triclinic Zn<sub>2</sub>BiVO<sub>6</sub> (P-1, #2), point defect P<sub>O</sub> (site 1 of 6), 1 in every 24 substituted by r²SCAN+D3(BJ)-ATM -> net magnetic moment of the simulation cell (spin only) 1 μ_B, maximum atom-resolved spin moment 0.380 μ_B